{"formula": "hexagonal GaN", "case": "antisite Ga on the N sublattice, charge +3, spin 1/2, about Cs symmetry, nucleus: Ga with 3 N at 1.85 to 1.99 Å and 1 Ga at 2.39 Å, 2.39 Å from the atom with the most spin, mean of 2 alike", "xc": "HSE06", "remark": "this charge is never the stable one; the isotropic part lacks core polarization", "⁶⁹Ga isotropic hyperfine coupling [MHz]": 50.5, "⁶⁹Ga anisotropic hyperfine parameter b (A∥ = a + 2b) [MHz]": 17.3}